Simulation summary

DFT (r2SCAN) run on MgZrZn₄ intermetallic (P6/mmm, No. 191) finished: L* value = 76, a* = -1, colour coordinate b* = 5, C* (CIELAB color) = 5
DFT (r2SCAN) run on HfNiAs (Pnma) finished: L* value = 75, a* = 1, colour coordinate b* = 3, C* (CIELAB color) = 3
DFT (r2SCAN) run on Hf₃Ni₂Cu intermetallic (Cmmm, No. 65) finished: L* value = 72, a* = 1, colour coordinate b* = 0.00, C* (CIELAB color) = 1
r2SCAN+rVV10 run on m-TaS₃ finished: L* value = 64, a* = -3, colour coordinate b* = -1, C* (CIELAB color) = 3
DFT (r2SCAN) run on SrAl₃ intermetallic (Pmmn, No. 59) finished: L* value = 83, a* = 0.00, colour coordinate b* = -3, C* (CIELAB color) = 3
DFT (r2SCAN) run on ScYCSe (P6̄m2, No. 187) finished: L* value = 69, a* = -6, colour coordinate b* = 7, C* (CIELAB color) = 9
DFT (r2SCAN) run on Ir2InB2 (Fddd) finished: L* value = 69, a* = 3, colour coordinate b* = -2, C* (CIELAB color) = 3
DFT (r2SCAN) run on nickel tin arsenide Ni₂SnAs (Pmmn, No. 59) finished: L* value = 78, a* = 2, colour coordinate b* = 11, C* (CIELAB color) = 11
DFT (r2SCAN) run on V12RuSi3 (Pmmm) finished: L* value = 83, a* = 0.00, colour coordinate b* = 3, C* (CIELAB color) = 3
DFT (r2SCAN) run on Ti₂NbIr₅ intermetallic (Pbam, No. 55) finished: L* value = 80, a* = 1, colour coordinate b* = -2, C* (CIELAB color) = 3
DFT (r2SCAN) run on MgAu₃Al₂ intermetallic (P4/mmm, No. 123) finished: L* value = 93, a* = -1, colour coordinate b* = 1, C* (CIELAB color) = 1
DFT (r2SCAN) run on platinum indium antimonide Pt₉In₂Sb (P4/mmm, No. 123) finished: L* value = 84, a* = -1, colour coordinate b* = 5, C* (CIELAB color) = 5
DFT (r2SCAN) run on BaCa₂Pt₉ intermetallic (R3̄m, No. 166) finished: L* value = 83, a* = -2, colour coordinate b* = 7, C* (CIELAB color) = 7
DFT (r2SCAN) run on calcium platinum silicide CaPtSi (P2₁3, No. 198) finished: L* value = 78, a* = 3, colour coordinate b* = 2, C* (CIELAB color) = 4
DFT (r2SCAN) run on VMn2Ir (Fm-3m) finished: L* value = 79, a* = 0.00, colour coordinate b* = -2, C* (CIELAB color) = 2
DFT (r2SCAN) run on SrAu₁₀In intermetallic (Pmmm, No. 47) finished: L* value = 81, a* = 3, colour coordinate b* = 7, C* (CIELAB color) = 7
DFT (r2SCAN) run on scandium zirconium indium nitride ScZr₂InN (P4/mmm, No. 123) finished: L* value = 78, a* = -5, colour coordinate b* = -3, C* (CIELAB color) = 6
DFT (r2SCAN) run on cobalt platinum silicide CoPtSi₄ (P4/mmm, No. 123) finished: L* value = 64, a* = 4, colour coordinate b* = -6, C* (CIELAB color) = 7
DFT (r2SCAN) run on Sr₃Pt₇Zn₂ intermetallic (R3̄m, No. 166) finished: L* value = 81, a* = 1, colour coordinate b* = 3, C* (CIELAB color) = 3
DFT (r2SCAN) run on NbCrRuZn intermetallic (F4̄3m, No. 216) finished: L* value = 77, a* = 4, colour coordinate b* = -1, C* (CIELAB color) = 5
r2SCAN+rVV10 run on barium gallium oxide Ba₁₂Ga₃O₄ (Im3̄, No. 204) finished: L* value = 69, a* = 1, colour coordinate b* = -2, C* (CIELAB color) = 2
DFT (r2SCAN) run on molybdenum nickel boride MoNiB (Pnma, No. 62) finished: L* value = 80, a* = 0.00, colour coordinate b* = 2, C* (CIELAB color) = 2
DFT (r2SCAN) run on YMgNiCu intermetallic (F4̄3m, No. 216) finished: L* value = 84, a* = -10, colour coordinate b* = 19, C* (CIELAB color) = 22
DFT (r2SCAN) run on ScPd₃Sn₂ intermetallic (Cmmm, No. 65) finished: L* value = 77, a* = 1, colour coordinate b* = 6, C* (CIELAB color) = 6